Computed values

a free-standing (-111) film of 6 cation layers cut from monoclinic (P21/c) HfO2, bare, doped with 2 Sm for Hf and 1 O vacancy per 44 Å² cell, dopants in the outermost cation layer; LDA on r²SCAN+rVV10 geometries (remark: not checked against measurements); solution energy (taking up bixbyite Sm2O3 and giving off monoclinic HfO2): -0.560 eV per Sm; change in the vacuum level difference across the slab relative to the undoped slab (surface closer to the dopants minus surface farther away): -1.27 eV